Computed values

(100)-oriented YGe surface (#62), film 3.9 angstroms in thickness / optB86b-vdW / calculated VBM–CBM gap: 0.00 eV; vs measured: bulk YGe (Cmcm): band gap = 0 eV (metallic, no gap)